Calculated properties

| Crystal | Space group | Theory | VB1–VB2 splitting [eV] |
|---|---|---|---|
| triclinic C₁₅H₂₆Br₂N₂Zn | P1 | r²SCAN+rVV10 | 0.29 |
| tetragonal calcium gallium telluride CaGa₂Te₄ | I-4 | r²SCAN+rVV10 | 0.12 |
| C10H6Cl6N2Zn | P-4b2 | r²SCAN+rVV10 | 0.00 |
| Tl2ZrSe3 | P21/m | r²SCAN+rVV10 | 0.60 |
| triclinic NaAu(CN₃S₂)₂·3H₂O | P-1 | r²SCAN+rVV10 | 0.01 |
| YNbPt2Sn2 | Pmn21 | r2SCAN | 0.10 |
| C14H12N4 | P-1 | r²SCAN+rVV10 | 0.00 |
| rhombohedral potassium sodium aluminum hydride KNaAl₂H₈ | R-3m | r2SCAN | 0.28 |
| triclinic C₁₃H₉BCl₃N | P-1 | r²SCAN+rVV10 | 0.00 |
| tetragonal Br5 Cs2 Sb1 | I4mm | r²SCAN+rVV10 | 0.63 |
| 2H delafossite AuAlO₂ | - | r2SCAN | 0.00 |
| triclinic C₆H₈CaN₂O₈S₂ | P-1 | r²SCAN+rVV10 | 0.02 |